Computed values

- BaSrRu₂O₆ (space group Amm2, orthorhombic): PBE (remark: doubtful: it includes the strain energy of another functional's geometry) formation energy -1.67 eV/atom
- YScTi₂O₆ (space group P2₁/c, monoclinic): PBEsol magnetic moment 0.20 μB/atom
- BiSb₃STe₂Se₃ (space group Cm, monoclinic): MACE-MPA-0 (machine-learned potential) (remark: doubtful: it includes the strain energy of another functional's geometry) formation energy -0.16 eV/atom
- Mg₇ZnO₈ (space group P2/m, monoclinic), under biaxial strain of +3% in the (010) plane: PBE longest distance from O to its first shell of neighbours 2.225 Å, strain normal to the (010) plane -1.204 %
- K₂Na₃Br₅ (space group I4/mmm, tetragonal), fixed K₂Na₃Cl₅ cell: PBEsol calculated smallest direct gap 4.426 eV
- TiAu₂ (space group I4/mmm, tetragonal): PET-OMat-S (machine-learned potential) lowest optical phonon at the zone centre (negative if imaginary) 109.2 cm⁻¹
- WReSSe₃ (space group P3m1, trigonal): LDA density of states within about 0.2 eV of the Fermi level 0.565 states/eV per atom, largest spin moment on one atom 0.000 μB
- PdCuSnBi (space group P3m1), on the lattice of AuCuSnBi: r2SCAN (remark: doubtful) mean Fermi velocity 9.193 10⁵ m/s
- Au (space group Fm-3m, cubic): PBEsol bulk modulus 177 GPa [experimental value: bulk modulus 166 GPa (298 K)]
- Hf₃SSe₅ (space group P3m1, trigonal), under 1 GPa: PBE0 calculated band gap 1.52 eV
- Pr₂CoTiO₆ (space group Fm-3m, cubic): r2SCAN (remark: doubtful: it includes the strain energy of another functional's geometry) formation energy -3.02 eV/atom
- LaBiFe₂O₆ (space group R32, rhombohedral), under biaxial strain of -1.6% in the (0001) plane: PBEsol volume 11.0 Å³/atom